Calculated properties

| crystal | system | functional | remark | absolute Seebeck coefficient S(T = 900 K) at doping level N = 1e+18 cm⁻³ [uV/K] | absolute Seebeck coefficient S(T = 900 K) at doping level N = 1e+19 cm⁻³ [uV/K] | absolute Seebeck coefficient S(T = 900 K) at doping level N = 1e+20 cm⁻³ [uV/K] | absolute Seebeck coefficient S(T = 900 K) at doping level N = 1e+21 cm⁻³ [uV/K] |
|---|---|---|---|---|---|---|---|
| orthorhombic BaNi2P4 | free holes | r2SCAN+SOC | The undoped crystal's own electrons and holes change the coefficient by 10 μV/K or more up to 10²¹ per cm³ at 300 K, up to 10²¹ at 600 K and up to 10²¹ at 900 K, and the second set's often at heavier doping and lower temperature too. Those values hang on the overlap, and on giving electrons and holes the same relaxation time. r2SCAN can close a real gap. HSE06 gives these bands no gap | 16 | 16 | 17 | 17 |